Calculated properties

| Crystal | Space group | System | Theory | Remark | Result |
|---|---|---|---|---|---|
| amorphous HfO2 with 6.7 OH per nm² | - | band of the bend of OH bonded to two Hf (mixed with the antisymmetric Hf-O stretch of O bonded to two Hf; the 4th highest in wavenumber of 6 such; 5 modes per cell) at the reacting site before the step O-H* + O-HfCl3* → (O)2HfCl2* + HCl (earlier: HfCl4 binds at O-H and loses Cl as HCl), 1.2 nm² cell | DFT-PBEsol | not checked against measurements; one small patch, and a learned potential made the glass | infrared intensity (per cell, field normal to the surface) 170 km/mol |
| AlN | - | Ge_Al-S_N associate, charge -1, spin 1/2, about Cs symmetry, nucleus: N with 4 Al at 1.81 to 2.03 Å, 2.57 Å from the atom with the most spin | DFT-HSE06 | - | principal ¹⁴N hyperfine value (smallest in size) 4.43 MHz; principal ¹⁴N hyperfine value (middle in size) 4.98 MHz; principal ¹⁴N hyperfine value (largest in size) 9.25 MHz; core-polarization part of the isotropic ¹⁴N hyperfine coupling -0.94 MHz |
| 4H-SiC | - | point defect Cd_Si, 4H polytype, charge +1, spin 3/2, on the hexagonal site of Si, about C3v symmetry, nucleus: Si with 4 C at 1.86 to 1.88 Å, 1.86 Å from the atom with the most spin, mean of 3 alike, the higher in isotropic coupling's size of 2 such | DFT-HSE06 | the isotropic part lacks core polarization | isotropic ²⁹Si hyperfine coupling a 7.59 MHz; axial ²⁹Si hyperfine coupling b (A∥ = a + 2b) -0.33 MHz |
| splitting of surface-bound BH2N(C(CH3)(NCH3))(CH3) into surface-bound BHN(C(CH3)(NCH3))(CH3) and one hydrogen adatom on the (111) face of rhodium | - | - | harmonic transition-state theory on r2SCAN+rVV10//rev-vdW-DF2 | the same calculation in rev-vdW-DF2 missed its lab check on barriers; a lower, chelated state may have been missed; the slab's lower magnetic state isn't used | log10 of the forward rate constant in s⁻¹ (200 °C) 13.0; log10 of the forward rate constant in s⁻¹ (300 °C) 13.1; log10 of the forward rate constant in s⁻¹ (400 °C) 13.1 |
| amorphous Ga-Zn oxide (Ga:Zn = 2:1) | - | O atom (bonded to 1 Ga and 2 Zn; 3.06 Å from the defect) at an O vacancy holding one H (charge +1; as H on metal; the missing O was bonded to 2 Ga and 1 Zn; nearest metals Ga at 1.9 Å, Zn at 2.0 Å, Ga at 2.5 Å, Ga at 2.5 Å and Zn at 3.5 Å) | DFT-r2SCAN | not checked against measurements; a learned potential made the glass; includes a lasting rearrangement of the glass; without the cell's charged background, about 0.2 eV higher per unit of positive charge; with the core hole its sign may differ | initial-state O 1s binding-energy shift (relative to its element's mean in the defect-free film) -0.33 eV; initial-state O 1s binding-energy shift (relative to the same atom without the defect) 0.29 eV |
| gaseous MnCp(CO)(PH3)⁺ | - | cation of: carbonyl(cyclopentadienyl)(phosphine)manganese | ωB97M-V//ωB97X-D3(BJ) | a ground state's spin is unsure | ground-state spin multiplicity 6 |
| reaction Pt(CH2)(CH3)2(Cp)* → Pt(CH3)2(Cp)* + CH2* on Pt(111) | - | - | optB88-vdW//rev-vdW-DF2 | the same calculation in rev-vdW-DF2 missed its lab check; an adsorbate's ring lies on the surface, and has nearly left its metal | activation barrier from the adsorbed reactant 0.30 eV |
| zero-bias MIM junction of FE HfO2(111) (Pca2_1) with Co(0001) on both sides | - | 6 cation layers, hexagonal close-packed Co strained into lattice match with the film, sharp-interface monodomain model, P relative to Fm-3m fluorite | RPBE on r2SCAN+rVV10 geometries | the same calculation in r2SCAN+rVV10 missed its lab check; an electrode reconstructed; includes any change in the interface's bonding | change in the electron barrier on polarization switching (pointing away from the electrode minus toward it) -0.11 eV |
| Nb adatom on a freestanding 2H-WSe2 monolayer | - | - | DFT-HSE06 | the same atoms are lower as another defect; such sites, shapes and spins missed their lab check | net spin moment (charge +2) 3 μB; distance from the Nb atom to its nearest neighbour, Se (charge +2) 2.59 Å; height of the Nb atom above the sheet's outer atomic plane (charge +2) 1.71 Å; Bader charge of the Nb atom (charge +2) 1.20 e; net spin moment (charge +1) 4 μB; distance from the Nb atom to its nearest neighbour, Se (charge +1) 2.60 Å |
| Pd2Si | P-62m, hexagonal | freestanding 1.25-nm-thick (0001)-oriented thin film, atomic layers: 7, termination: Pd/Si on both faces, cut 1.75 Å above the next Pd/Si layer, temperature: 300 K, transport direction: [11-20] | PBEsol on rescaled r2SCAN geometries | not checked against measurements | ballistic conductance per width (Fermi level shifted by -0.2 eV) 4.77 G₀/nm; ballistic conductance per width (Fermi level shifted by -0.1 eV) 4.14 G₀/nm; ballistic conductance per width (Fermi level shifted by +0.1 eV) 4.49 G₀/nm; ballistic conductance per width (Fermi level shifted by +0.2 eV) 5.08 G₀/nm |
| WC | P-6m2, hexagonal | Fe diffusing by the vacancy mechanism, substitutional on the W site, paired with V_W | PBEsol on r2SCAN geometries | not checked against measurements; activation energies built on it missed their lab check | migration barrier (within the (001) plane) 3.65 eV; upper bound on the migration barrier (in all three dimensions) 4.09 eV; top of the highest hop in which the guest moves (above the lowest guest-vacancy pair) 2.71 eV |
| gaseous TiCl2(NEt2) | - | name: dichloro(diethylamido)titanium | binary-encounter-Bethe (BEB) theory on G0W0 levels//ωB97X-D3(BJ) | not checked against measurements | electron-impact ionization rate coefficient (Maxwellian electrons, kT = 2 eV) 5.7e-16 m³/s; electron-impact ionization rate coefficient (Maxwellian electrons, kT = 3 eV) 4.8e-15 m³/s; electron-impact ionization rate coefficient (Maxwellian electrons, kT = 5 eV) 3.2e-14 m³/s; electron-impact ionization rate coefficient (Maxwellian electrons, kT = 10 eV) 1.7e-13 m³/s |
| zircon-type ZrSiO4 | - | point defect N_O, charge +2, spin 1/2, about C1 symmetry, nucleus: O with 1 Si at 1.60 Å and 2 Zr at 2.16 to 2.32 Å, 2.8 Å from the atom with the most spin | DD-PBE0 on HSE06 geometries | a lower, rearranged state exists | isotropic ¹⁷O hyperfine coupling a -3.72 MHz; axial ¹⁷O hyperfine coupling b (A∥ = a + 2b) -4.54 MHz; quadrupole coupling eQVzz/h of ¹⁷O -2.75 MHz; net spin on the atom (in its Voronoi cell) 0.024 electrons |
| alpha-quartz SiO2 | - | Al_Si-F_i associate, spin magnetic moments of 0 and 1 μB in charge states 0 and -1, respectively | HISS | the same atoms are lower as another defect; a lower electronic state was found; the carrier changes its orbital on the way; one vibration describes it poorly; such barriers missed their lab check, and real ones can be far lower | Marcus capture barrier (electron capture at charge 0) 0.11 eV; classical capture barrier from the configuration-coordinate curves (hole capture at charge -1) 0.17 eV; Marcus capture barrier (hole capture at charge -1) 0.12 eV |
| acetic acid adsorbed on bare diamond(100), with symmetric dimers (2×1) | - | coverage 0.99 per nm², intact | RPBE-D3//r2SCAN+rVV10 | the same calculation in r2SCAN+rVV10 missed its lab check; at best metastable, as a reacted form is lower in r2SCAN+rVV10 | adsorption energy (negative if bound) -1.64 eV |
| oxidation of the Si-H bond of SiH2(SiH3)-H by peracetic acid in HF-containing aqueous solution, SiH2(SiH3)-H modelling Si | - | concerted oxidation pathway, 3 extra explicit waters, 1 mol L⁻¹ pre-associated etchant | ωB97M-V/SMD//B3LYP-D4 | this method missed its lab check | electronic energy of the reactant complex relative to the separated reactants -16.6 kJ/mol; electronic energy of the transition state relative to the separated reactants (Si-O forms, H-O forms, Si-H breaks, O-O breaks and H transfer) 92.8 kJ/mol; electronic energy of the product complex relative to the separated reactants -444.2 kJ/mol |